DFT results

At the PBEsol+D3 level, the (001) surface of aluminum selenide Al5Se8 [F-43m] (thickness t = 15.6 Å) shows a DOS within ~0.2 eV of EF of 0.333 states/eV per atom.
At the HSE06 hybrid DFT level, intermetallic Ag15HgAl8 [C2/m] shows a DOS within ~0.4 eV of EF of 0.219 states/eV per atom.
At the BEEF-vdW level, vanadium substituting for Sn in fluorite-type Sn2Pt (site fraction 1/16) (remark: doubtful) shows a substitution energy of 0.7 eV.
At the r2SCAN meta-GGA level, a neutral Fe vacancy (site 1 of 3) in Sr4RuFe3O12 [P4/mmm] (40-atom cell) shows a spin polarization near the Fermi level of 53.81 % and a largest local spin magnetic moment μ_spin of 2.989 μ_B.
At the GAM level, monoclinic Pt3Si shows a DOS within ~0.4 eV of EF of 0.342 states/eV per atom.
According to HSE06 hybrid DFT, the (11-20) surface of yttrium gallium germanide YGaGe [P3m1] (thickness t = 10.3 Å) (remark: doubtful: the cell's symmetry or starting geometry may have kept it from a lower structure) has a DOS within ~0.2 eV of EF of 0.314 states/eV per atom.
At the MS0 level, a neutral Ni-on-Cu antisite in Ni4CuAl3 [P4/mmm] (32-atom cell, from the pure elements) (remark: doubtful: it includes the strain energy of another functional's geometry) shows a formation energy of 0.2 eV.
At the HSE06 hybrid DFT level, intermetallic Mg10Ag12CdPb [C2/m] shows a theoretical bandgap of 0.0 eV.
According to MACE-MPA-0 (machine-learned potential), ZrCo2Al [Pm-3m] has a Hill-averaged shear modulus GH of 51.72 GPa, an E_VRH of 139.8 GPa, a C11 of 194.9 GPa, a C12 of 137.4 GPa, a C44 of 76.62 GPa and a νH of 0.351.
According to rVV10, neutral antisite S on the Se sublattice (S(Se)) (site 2 of 3) in MoWSSe3 [Pmm2] (48-atom supercell, referenced to the pure elements) has a formation energy of -0.6 eV.
At the r2SCAN+rVV10 level, the (110) surface of intermetallic Co2PdAl3 [P4/mmm] (thickness t = 4.0 Å) shows a net magnetic moment μ of 0.4 Bohr magnetons per atom.
At the DFT (PBEsol) level, the nickel vanadium oxide NiVO4 [C2/m] shows a net magnetic moment μ of 0.1 Bohr magnetons per atom.